DFT results

reaction of adsorbed Ni(tmeda)Cl2 with adsorbed AlH(CH3)2 to give adsorbed Ni(tmeda)Cl and adsorbed AlH(CH3)2Cl on Al-terminated Ni2Al3(10-11) (tmeda: tetramethylethylenediamine) was studied in harmonic transition-state theory on rev-vdW-DF2 (remark: this method missed its lab check on barriers; a lower path, on which other bonds change too, may exist; a much lower path may exist), where its log10 of the forward rate constant in s⁻¹ at 200 °C, per site at unit coverages equals -0.1, its log10 of the forward rate constant in s⁻¹ at 300 °C, per site at unit coverages equals 2.2, its log10 of the forward rate constant in s⁻¹ at 400 °C, per site at unit coverages equals 3.8 and its 300 °C reverse rate constant per site at unit coverages, log10(k/s⁻¹) equals -1.5.
The Hg_Si defect in 4H-SiC (P6_3mc) (4H polytype, charge -1, spin 1/2, on the hexagonal site of Si, about C1 symmetry, nucleus: Si with 4 C at 1.84 to 1.90 Å, 1.84 Å from the atom with the most spin, mean of 2 alike) was studied in hybrid DFT (HSE06) (remark: the isotropic part lacks core polarization), where its ²⁹Si isotropic hyperfine coupling constant equals 20.9 MHz and its ²⁹Si anisotropic hyperfine parameter b (with A∥ = a + 2b) equals -0.24 MHz.
Within hybrid DFT (HSE06), In on Si's site with added H near the interface of SiO2 on Si(001) (model 3) (3.4 Å into the Si from interface 1) (remark: one site in one model; one charge is only metastable; the passivant doesn't stay bonded at the defect; its rebonding leaves an atom further out short of a bond; its depth differs with its charge; this method missed its lab check) is found to have an ε(0/-1) − E_VBM, Si of 1.78 eV and an ε(0/-2) − E_VBM, Si of 1.44 eV.
Within RPBE//rev-vdW-DF2, the splitting of SiHOCH3* into CH3O* and SiH* on the silicon-terminated (021) face of ZrSi2 (c the shortest axis, b the longest) (remark: not checked against measurements) is found to have a ΔE_rxn (species adsorbed separately) of -0.85 eV.
Within r2SCAN+rVV10, one triplet O2 molecule in boron-doped amorphous silica (4 B per 15 Si, Si30B8O72 supercell) (at one cell's bottleneck, in a ring of 8 Si and 8 O atoms, centred 1.98 Å from the nearest atom of the undisturbed glass, closest contact O to B 2.60 Å, at the transition state) (remark: the glass is a bond-switching model; the search can miss sites where the gas takes an electron or reacts) is found to have an atoms-in-molecules (AIM) net molecular charge of -0.03 e, a fraction of the free-molecule spin retained on the molecule of 0.98, a molecular bond length d of 1.224 Å, a maximum host-atom displacement of 0.61 Å and a glass strain energy of 0.34 eV.
Within LAK on r2SCAN geometries, Cl-doped CdTe (F-43m, 9.0×10²⁰ cm⁻³, 6.25% of Te sites substituted) (periodic array of neutral dopants, at the undoped r2SCAN+rVV10 lattice, no spin-orbit coupling) (remark: the same calculation in HSE06 missed its lab check; the mass is rough, as the band is strongly mixed; the sampled k-points may miss some valleys) is found to have an optical effective mass of electrons m*_opt of 0.378 m_0 and a Drude plasma frequency of 1.81 eV.
Zn3/Ir(111) (lowest form found, unreacted with the surface) was studied in r2SCAN+rVV10 (remark: this method missed its lab check), where its energy released per atom when isolated adatoms aggregate into the cluster (positive if exothermic) equals 0.13 eV, its detachment energy of one atom to an isolated adatom equals 0.34 eV, its energy per metal atom referenced to the bulk phase of the metal equals -0.52 eV and its cohesive energy per atom of the adsorbed cluster, including its bonding to the surface, vs. free atoms (positive = bound) equals 2.20 eV.
Within PBE0-D3(BJ)/SMD//B3LYP-D4, the aqueous cleavage of the Nb-O bond of NbO(OH)2-ONbO(OH)2 (a cluster model of Nb2O5) by HF2⁻ (3 further explicit waters, etchant at 1 mol/L, an alternative to the lowest path found, a path on which the metal first binds the new group) (remark: this method missed its lab check; rough, as a constrained structure stands in for a saddle; the metal has fewer neighbors than in many solids, so may react far more easily than its film; the metal may hold too few waters; ωB97M-V's barriers on metals are below measured ones; forms with a further bridge, which can be much lower, were left out) is found to have a Gibbs free energy of activation ΔG‡ at 25 °C for the greatest climb from the reactants or any previously reached minimum of 54.6 kJ/mol.
Within rev-vdW-DF2, the reaction Ti(CH3)Cl3* → Ti(CH3)Cl2* + Cl* on Al-terminated Al3Ti(110) precovered with 7.1 CH3 per nm² (1.4 nm² cell) (remark: this method missed its lab check on clean surfaces' barriers; the layer has a lower arrangement that the search missed; the surface itself rearranges; the layer rearranges into a higher form than its reference, and a lower one may exist; the search may have missed a lower arrangement of the layer; the layer is metastable; a lower path may have been missed; only an estimate, as no saddle converged) is found to have an energy of the activated complex relative to the reactant in the gas phase of 1.23 eV.
Within hybrid DFT (HSE06), the F_i-Ga_In associate in bixbyite In2O3 (charge 0, spin 1/2, on the In site with 6 O at a mean 2.18 Å, about C1 symmetry, nucleus: O with 1 Ga at 1.95 Å and 2 In at 2.24 to 2.32 Å, with the most spin) is found to have a ¹⁷O HFC principal value A_ii (lowest in magnitude) of 74.9 MHz, a ¹⁷O A-tensor eigenvalue of intermediate magnitude of 75.5 MHz, an oxygen-17 hyperfine interaction tensor eigenvalue farthest from zero of -309 MHz and a core-polarisation term of the isotropic ¹⁷O HFCC of 111 MHz.
Within DFT (r2SCAN), an O atom (bonded to 1 Ga and 3 Zn; 3.21 Å from the defect) at an O vacancy holding one H (charge +1; as H on metal; the missing O was bonded to 1 Ga and 3 Zn; nearest metals Zn at 1.9 Å, Ga at 2.0 Å, Zn at 2.0 Å, Zn at 2.4 Å and Zn at 3.1 Å) in amorphous Ga-Zn oxide (Ga:Zn = 1:5) (remark: such values missed their lab check; a learned potential made the glass; the sign means little, as η is near 1) is found to have a ¹⁷O QCC (C_Q) of -1.73 MHz and an asymmetry parameter η of the electric field gradient tensor of 0.94.
Within r2SCAN+rVV10, the etch step *ZrF2 + HCl(g) → *ZrF2-Cl + H (on 1 O) (HCl splitting its H-Cl bond) on fluorinated monoclinic ZrO2(001), with 7.5 bridging F per nm² (1.07 nm² cell) (remark: not checked against measurements) is found to have an energy change on forming the product from the separated reactants of -1.30 eV.
the dissociation of SiCl4* into SiCl3* and Cl* on the Si-terminated (112) surface of tetragonal WSi2 precovered with 4.8 Cl atoms/nm² (1.24 nm² cell) was studied in r2SCAN+rVV10//rev-vdW-DF2 (remark: the same calculation in rev-vdW-DF2 missed its lab check on clean surfaces' barriers; the surface itself rearranges; the layer rearranges into a higher form than its reference, and a lower one may exist; the barrier may be too high, as the path starts above the reactants' lowest state), where its reverse activation barrier from the separately adsorbed products equals 2.03 eV.
Within BEEF-vdW on rev-vdW-DF2 geometries, an ordered monolayer of the alkyne C8H6 (Ge-H* + R-C≡CH → Ge-CH=CHR*, R = phenyl) on H-capped Ge(111) (every first-layer Ge bearing a single H) (4.81 molecules per nm², 2 per cell) (remark: this kind of calculation missed its lab check; such changes were mostly too negative) is found to have a work function change upon coating (vacuum level shift, no band bending) of -1.02 eV.
the reaction Al(EtCp)(CH3)2* → Al(CH3)2* + (EtCp)* on Al-terminated RuAl(100) was studied in harmonic transition-state theory on RPBE//rev-vdW-DF2 (remark: an adsorbate's ring lies on the surface, and has nearly left its metal), where its decadic logarithm of the forward rate coefficient in s⁻¹ at 200 °C equals 7.5, its decadic logarithm of the forward rate coefficient in s⁻¹ at 300 °C equals 8.3 and its decadic logarithm of the forward rate coefficient in s⁻¹ at 400 °C equals 8.9.
a Si vacancy with added 3 H near the interface of HfO2 on Si(001) (3.1 Å into the Si from interface 1, the upper (001) face of Si against HfO2) was studied in hybrid DFT (HSE06) (remark: one site in one model), where its total spin magnetic moment (q = -1) equals 0.00 μB.
A Ga atom (bonded to 5 O; 3.92 Å from the defect) at an O vacancy holding one H (charge -1; as H on metal; the missing O was bonded to 3 In and 1 Zn; nearest metals In at 1.7 Å, Zn at 1.7 Å, In at 2.1 Å, In at 2.5 Å and Ga at 3.6 Å) in a-InGaZnO4 was studied in LAK on r2SCAN geometries (remark: such values missed their lab check; a learned potential made the glass; it may ionize in a larger cell; metals trap two of the electrons, and in HSE06 such forms are almost never as stable as charge +1), where its ⁷¹Ga quadrupole coupling constant (C_Q) equals -13.4 MHz.
Within LAK with a full core hole on r2SCAN geometries, an O atom (neighbours Ga at 1.86 Å (which has 4 O), Ga at 1.87 Å (4 O), Zn at 2.32 Å (5 O), In at 2.42 Å (4 O); 3.23 Å from the defect) at an O vacancy (charge 0; the missing O was bonded to 1 In and 1 Ga; nearest metals Ga at 1.6 Å, In at 1.7 Å, Ga at 2.8 Å, Zn at 3.0 Å and Ga at 3.7 Å) in amorphous oxide with a metal composition of In:Ga:Zn = 1:4:1 (1 eV broadening, energy scale calibrated to ZnO's measured peak) (remark: such values missed their lab check; a learned potential made the glass) is found to have a X-ray absorption onset E_onset at the O K edge (0.25 Mb criterion) of 532.36 eV, a center of mass of the O K-edge XAS spectrum between 528 and 548 eV of 538.32 eV, a position of the 1st of 3 absorption peaks at the O K edge of 534.8 eV, a photon energy of O K-edge absorption peak 2 of 3 of 536.5 eV and an energy position of peak 3 of 3 in the O K-edge absorption spectrum of 541.7 eV.
Si_i near the SiO2/Si3N4 interface (1.8 Å into the amorphous SiO2 from interface 1, bonded to 1 N + 2 O + 1 Si at charge +2, bonded to 2 O + 2 Si at charge 0, Fermi level at the VBM of amorphous Si3N4, against Si) was studied in HISS (remark: one site in one model; includes a wider rearrangement of the stack; the defect moves or rebonds away from this site; not converged with the cell's size; not checked against measurements), where its E_form(q = +2) equals -2.22 eV.
A surface Si atom (bonded to F and 3 Si, and to N of the adsorbate; 1.1 Å below the adsorbate-free surface's top heavy atom) beside intact adsorbed Ta(NMe2)5 on dimerized Si(100) (2×1) with a monolayer of F, one on each dimer atom (coverage 0.85 per nm²) was studied in r2SCAN ΔSCF on r2SCAN+rVV10 geometries (remark: its lab check passed, but had no case like this; at best metastable, as a reacted form is lower), where its Si 2p3/2 binding energy (referenced to the vacuum level of the adsorbate-free surface, calibrated to one measured line) equals 106.82 eV, its ΔE_B(Si 2p3/2) relative to the substrate line equals 1.28 eV, its Si 2p3/2 initial-state shift vs. the substrate line equals 1.07 eV and its Si 2p3/2 final-state shift vs. the substrate line equals 0.21 eV.
Within B3LYP-D4/C-PCM, the first intermediate in the aqueous cleavage of the Ge-N bond of GeF3-NH2 (a cluster model of the oxidised surface of a nitride of Ge) by OH⁻ (3 further explicit waters, etchant at 1 mol/L, associative path; at this point: adduct) is found to have a Ge(central)–N(leaving) bond length of 1.838 Å, an internuclear separation R(Ge–O) of the new bond of 1.803 Å and an angle between the newly formed bond and the leaving-group bond of 124 °.
(Y, Mo) co-doped rutile TiO2 with 2 Y and 1 Mo on Ti sites in 16 formula units (lowest arrangement found, stress-free, space group P1, the ideal rutile cell's axes a ≤ b) was studied in r2SCAN+rVV10 (remark: not checked against measurements; the rutile cell is partly reconstructed; the rutile cell can't hold a distortion that may lower it; undoped rutile TiO2 comes out much too soft; includes local shifts around the defects), where its mean Ti polar displacement ⟨u_a⟩ equals 0.032 Å, its average polar displacement of Ti along b equals 0.001 Å and its average Ti polar off-centering along c equals 0.051 Å.
The band of the O-H stretch of OH bonded to Al and Hf (one mode per cell) at the reacting site after the step O-H* + AlMe3 → O-AlMe2* + CH4 on hydroxylated m-HfO2(-111) with 2.3 terminal and 2.3 bridging OH groups per nm² (1.3 nm² cell) was studied in rev-vdW-DF2 (remark: the product may have lower forms), where its average length of the stretching bonds equals 0.976 Å.
Within r2SCAN+rVV10, the band of the antisymmetric Ge-O stretch of OH bonded to Ge (mixed with the Ge-O stretch of O bonded to Ge and Hf; torsion of OH bonded to Ge; one mode per cell) at the reacting site after the step Ge-O-H* + Hf(NMe2)4 → Ge-O-Hf(NMe2)3* + HNMe2 (earlier: GeCl4 binds at O-H and loses Cl as HCl, then H2O replaces the grafted group's Cl with OH, releasing HCl (three times)) on α-cristobalite SiO2(101) with a single-silanol density of 4.9 nm⁻² (1.6 nm² cell) (remark: the product may have lower forms) is found to have an average length of the stretching bonds of 1.749 Å, a Cartesian interatomic force constant along the bond of 23.8 eV/Å² and a proportion of the band due to the named motion of 30 %.
The F_As defect in InAs (neutral, F relaxed off the site, like an interstitial beside a vacancy) was studied in HSE06 (partly with r2SCAN force constants) + T-matrix (remark: not checked against measurements; rough, as a distortion around the defect is nearly unstable), where its f_res,min from the phonon scattering phase shifts, sharp or broad resonance equals 1.2 THz.
An N atom (bonded to 2 C and Ta) of intact adsorbed Ta(NtBu)(NEt2)3 on pristine β-Si3N4(0001) (coverage 0.67 per nm²) was studied in r2SCAN on r2SCAN+rVV10 geometries (remark: the surface is metastable, as it has a lower form), where its Bader charge on N in the ground state equals -1.23 e, its q_Bader(N) with the core hole (hole charge included) equals -1.18 e and its core-hole-induced increase in the adsorbate's Bader electron count (overestimates CT) equals 0.18.
the transition state of the gas-phase protolysis Ru(dmpd)2 + N2H4 → Ru(NH2NH)(dmpd) + Hdmpd (singlet path; Hdmpd: 2,4-dimethyl-1,3-pentadiene, dmpd: 2,4-dimethylpentadienyl) was studied in ωB97X-D3(BJ), where its unsigned imaginary frequency ν_i equals 998 cm-1 and its sum of Hirshfeld atomic charges Σq over the fragment from reactant 1 equals 0.04 e.
the gas-phase dissociative electron attachment e⁻ + GeMe3(NiPr2) → GeMe2(NiPr2)⁻ + CH3 was studied in PBE0-D3(BJ)//ωB97X-D3(BJ) (remark: not checked against measurements), where its thermochemical threshold at 0 K equals 1.90 eV.
Within rev-vdW-DF2, the reaction chd* → cyclo[CH2CHCHCHCHCH]* + H* on Ru(0001) precovered with 1.9 (Cp) per nm² (1.59 nm² cell, chd: 1,3-cyclohexadiene) (remark: this method missed its lab check on clean surfaces' barriers; the clean surface's cell may differ in width) is found to have a transition-state destabilization relative to the clean surface, both energies referenced to the gas (positive = less stable) of 0.51 eV.
Within ωB97M-V/SMD//B3LYP-D4, F⁻-induced Si–N bond scission in Si(NH2)2(OH)-NHSiH3 (a cluster representing silicon nitride) in water (6 further explicit waters, etchant at 1 mol/L, associative path) (remark: this method missed its lab check; ωB97M-V's Si-N barriers are far below those from measured etch rates) is found to have a gas-phase ΔE_el part of the activation Gibbs energy at 25 °C of -38.5 kJ/mol, a continuum solvation correction ΔΔG_solv to the free-energy barrier at 25 °C of 35.9 kJ/mol, a zero-point energy contribution to the Gibbs free energy of activation at 25 °C of 0.0 kJ/mol, a finite-temperature enthalpy correction to the Gibbs free energy barrier (without ZPVE) at 25 °C of -0.9 kJ/mol and an entropic contribution (−TΔS‡) to the Gibbs free energy of activation at 25 °C of 55.2 kJ/mol.
Within PBEsol on HSE06 geometries, the Ti_Al-Ga_Al associate in AlN (charge 0, spin 1/2, about C1 symmetry, nucleus: Ti with 4 N at 1.96 to 2.05 Å, part of the defect and with the most spin) (remark: transition-metal guests' couplings missed their lab check; the orbital term is left out, and may be large) is found to have an A_dip(⁴⁷Ti) (A∥ = A_iso + 2A_dip) of 12.7 MHz.
Within RPBE, a single Al adatom on Ta(110) with both in-plane lattice constants reduced by 1.5% (remark: not checked against measurements) is found to have a ΔE_hop, easy direction of 0.313 eV.